{"formula": "Mg atom dissolved interstitially in amorphous La2Si2O7", "case": "Fermi level at the middle of the band gap", "xc": "DFT-r2SCAN", "remark": "not checked against measurements; a learned potential made the glass", "stable charge state q [e]": 2}
{"formula": "amorphous In-Zn oxide (In:Zn = 5:1)", "case": "Zn atom (neighbours O at 1.93, 2.02 and 2.08 Å; H at 1.73 Å; nearest metal In at 3.09 Å; 1.73 Å from the defect) at an O vacancy holding one H (charge +1; as H on metal; the missing O was bonded to 2 In and 2 Zn; nearest metals Zn at 1.9 Å, In at 2.2 Å, In at 2.3 Å, Zn at 2.7 Å and In at 3.8 Å)", "xc": "r²SCAN ΔSCF", "remark": "not checked against measurements; a learned potential made the glass; without the cell's charged background, about 0.2 eV higher per unit of positive charge", "Zn 2p core-level shift (CLS) from the mean Zn binding energy in the pristine film [eV]": 0.30}
{"formula": "O vacancy with added H and NH2 near the interface of SiO2 on Si(001) (model 2)", "case": "in the silicon, 0.8 Å away from interface 1", "xc": "DFT-HSE06", "remark": "one site in one model", "total spin moment in charge state +2 [μB]": 0.00}
{"formula": "Ta2C (tantalum hemicarbide)", "sg": "P-3m1", "case": "Ga replacing C, chemical potentials bounded by the elemental phases or spontaneous vacancy formation, competing compounds not considered", "xc": "RPBE on r²SCAN geometries", "remark": "not checked against measurements", "heat of solution of bulk gallium at the Ta-rich limit [eV]": 3.68, "heat of solution of bulk gallium at the C-rich limit [eV]": 5.66}